Computed values

- La$_3$SiBi$_2$ (space group Cmcm, No. 63): DFT (r2SCAN) magnetic moment per atom 0.08 μB per atom
- LiFe6PdN2 (space group P4/mmm): DFT (r2SCAN) (remark: the magnetic order is undecided) magnetic moment per atom 0.00 μB per atom
- LaPtGe (space group Amm2): DFT (r2SCAN) magnetic moment per atom 0.00 μB per atom
- PmAg$_5$Zn intermetallic (space group P4$_2$/mmc, No. 131): DFT-PBEsol (remark: 4f moments left out) magnetic moment per atom 0.00 μB per atom
- Ta3Nb4V (space group Im-3m): DFT (r2SCAN) magnetic moment per atom 0.00 μB per atom
- La5Ni2Sn (space group Fmmm): DFT (r2SCAN) magnetic moment per atom 0.00 μB per atom
- CsAgBr$_2$ (cesium silver bromide) (space group Cmcm, No. 63): DFT-PBE magnetic moment per atom 0.00 μB per atom
- HfNa$_2$TeO$_6$ (space group R$\bar{3}$, No. 148): r2SCAN+rVV10 magnetic moment per atom 0.00 μB per atom
- barium manganese fluoride (space group Cmc2$_1$, No. 36): DFT-PBE magnetic moment per atom 0.00 μB per atom
- PdRb$_2$TeO$_5$ (space group Imma, No. 74): DFT (r2SCAN) magnetic moment per atom 0.00 μB per atom
- HgKBO$_3$ (space group P2$_1$/m, No. 11): DFT (r2SCAN) magnetic moment per atom 0.00 μB per atom
- VNi$_2$Si$_2$ (vanadium nickel silicide) (space group Immm, No. 71): DFT (r2SCAN) magnetic moment per atom 0.00 μB per atom
- SrCdBi$_2$ intermetallic (space group I4/mmm, No. 139): DFT (r2SCAN) magnetic moment per atom 0.00 μB per atom
- ordered SrSe$_{0.5}$S$_{0.5}$ (space group R$\bar{3}$m, No. 166): r2SCAN+rVV10 magnetic moment per atom 0.00 μB per atom
- Ir2S3 (space group R-3c): DFT (r2SCAN) magnetic moment per atom 0.00 μB per atom
- Lu$_2$CuBeO$_5$ (lutetium copper beryllium oxide) (space group P4/nmm, No. 129): DFT-PBE magnetic moment per atom 0.00 μB per atom
- Si2O3ClF (space group P3): optB86b-vdW magnetic moment per atom 0.00 μB per atom
- NbV$_2$ intermetallic (space group Fd$\bar{3}$m, No. 227): DFT (r2SCAN) magnetic moment per atom 0.00 μB per atom
- Pu4Ru3Hg2 (space group P-3m1): DFT-PBE magnetic moment per atom 2.11 μB per atom
- ZrSiB (space group P6$_3$/mmc, No. 194): DFT (r2SCAN) magnetic moment per atom 0.00 μB per atom
- AgCuF$_8$ (silver copper fluoride) (space group C2/m, No. 12): DFT-PBE magnetic moment per atom 0.00 μB per atom
- Zr$_3$Pd$_4$Bi$_4$ intermetallic (space group P$\bar{4}$3m, No. 215): DFT-PBE magnetic moment per atom 0.00 μB per atom
- Sr2CuOsO6 (space group I4/m): DFT (r2SCAN) magnetic moment per atom 0.10 μB per atom
- RhCuTeSe$_3$ (space group Pm, No. 6): DFT (r2SCAN) magnetic moment per atom 0.00 μB per atom